According to optB88-vdW on rev-vdW-DF2 geometries, an ordered monolayer of C6H6O (R-OH → RO* + ½ H2, R = phenyl) on clean tantalum (110) surface (molecular coverage 5.21 nm⁻², 2 per periodic cell) (remark: this kind of calculation missed its lab check; such changes were mostly too negative; noisy by about 0.05 eV) has a change in work function on coating of -1.98 eV.